Computed values

## TlRhF6 (No. 148)
PBEsol results
remark: without LO-TO splitting
top optical phonon: 511 cm⁻¹

## AuGeP (No. 156)
LDA results
calculated band gap: 0.0 eV

## Gd3RhZn2 (P4/mmm)
r2SCAN results
volume: 22 Å³ per atom

## RhNi2Al3 (No. 164)
PBEsol results
remark: without LO-TO splitting
top optical phonon: 353 cm⁻¹

## MnCoNi4 (Pmmm)
MACE-MPA-0 (machine-learned potential) results
volume: 11 Å³ per atom

## TiPtFeAl (No. 119)
PBEsol results
density of states within about 0.4 eV of the Fermi level: 0.517 states/eV per atom
spin polarisation near the Fermi level: 55.86 %
highest zone-centre vibration of the computed cell: 347.2 cm⁻¹
largest spin moment on one atom: 1.153 μB

## IrIn6 (No. 123), -3% isotropic strain within the (110) plane
r2SCAN results
remark: doubtful
energy relative to the unstrained cell: 5.924 meV/atom

## Rb3Na2I5 (No. 71)
r2SCAN results
energy of formation: -1.7 eV per atom

## chalcopyrite CuAlTe2, -1.6% isotropic strain within the (001) plane
r2SCAN results
energy relative to the unstrained cell: 3.348 meV/atom
mean in-plane stress, positive in tension: -1.238 GPa

## InAl2N3 (I-4m2), +0.5% biaxial strain in the (001) plane
r2SCAN results
lattice constant a: 3.243 Å
lattice constant c: 13.70 Å
density: 4.858 g/cm³
mean distance to the nearest neighbour: 1.948 Å
shortest distance from In to its first shell of neighbours: 2.138 Å
longest distance from In to its first shell of neighbours: 2.138 Å

## Al3BiSb2O6 (No. 12)
r2SCAN results
bulk modulus: 155 GPa

## Ga2GeSe (No. 122), pressurized to 4 GPa
HSE06 results
lowest optical phonon at the zone centre (negative if imaginary): 63.63 cm⁻¹

## Cu2ZnGeTe2Se2 (No. 1)
r2SCAN results
lowest optical phonon at the zone centre (negative if imaginary): 60.10 cm⁻¹

## WCrMo (No. 42)
r2SCAN results
volume: 14 Å³ per atom

## NbNiCuAl (No. 216)
r2SCAN results
lowest optical phonon at the zone centre (negative if imaginary): 137.8 cm⁻¹

## Ta3Rh (No. 223)
r2SCAN results
bulk modulus: 238 GPa

## Pd2In3 (P-3m1), -2.4% biaxial strain in the (0001) plane
HSE06 results
calculated band gap: 0.0 eV

## AgGaSTe (No. 24)
PBEsol results
remark: without LO-TO splitting
top optical phonon: 314 cm⁻¹

## Co2Ni (No. 164)
r2SCAN results
lattice constant a: 2.463 Å
lattice constant c: 6.062 Å
density: 9.204 g/cm³
mean distance to the nearest neighbour: 2.453 Å
mean distance from Co to its 12 nearest neighbours: 2.464 Å

## V3Mn6AlGa2 (No. 71)
r2SCAN results
remark: doubtful
energy of formation: -0.3 eV per atom

## Cs2Li2SSe (No. 99)
PET-OMat-S (machine-learned potential) results
shear modulus (Hill average): 11.16 GPa
Young's modulus (Hill average): 27.43 GPa
elastic constant C11: 35.70 GPa
elastic constant C12: 12.37 GPa
elastic constant C13: 11.57 GPa
elastic constant C33: 18.08 GPa

## Zn2SnSe4 (No. 82)
PBEsol results
calculated band gap: 0.7 eV

## Bi4Te4SeS (No. 10)
LDA results
remark: doubtful: it includes the strain energy of another functional's geometry
energy of mixing from Bi2Te2Se and Bi2Te2S in the R-3m structure: 2.284 meV/atom

## Pb2MgSnS4 (Pmm2)
PBEsol results
volume: 23 Å³ per atom

## CuPN2 (No. 122), -2.4% biaxial strain parallel to (110), zero out-of-plane strain
CAM-B3LYP results
calculated smallest direct gap: 6.907 eV

## TiWC (No. 8)
PET-OMAD-S (machine-learned potential) results
energy of formation: -0.5 eV per atom

## MgO (No. 176)
PBEsol results
calculated smallest direct gap: 3.281 eV
measured: MgO (Fm-3m): band gap = 8.0 eV (probably optical gap)

## Y2Se3 (No. 15)
PBEsol results
volume: 28 Å³ per atom

## Ti3Zr (No. 25)
PET-OMAD-S (machine-learned potential) results
volume: 18 Å³ per atom

## WAl4 (No. 87)
MACE-MPA-0 (machine-learned potential) results
energy of formation: -0.2 eV per atom

## Ca2AsI (No. 166)
PBEsol results
elastic constant C33: 51.84 GPa
elastic constant C44: 19.37 GPa
Poisson's ratio (Hill average): 0.242
longitudinal speed of sound in a polycrystal: 3.978 km/s
transverse speed of sound in a polycrystal: 2.321 km/s
elastic Debye temperature: 247.2 K

## Sr2MnO3 (Immm), +0.5% uniaxial strain along [010]
HSE06 results
calculated band gap: 0.0 eV